First-principles data

crystal & functional & energy relative to the starting structure [eV] \\
\hline
Si: the Si(001) surface with 4 Ge added, structure f9ba50 & PBEsol & -2.64 \\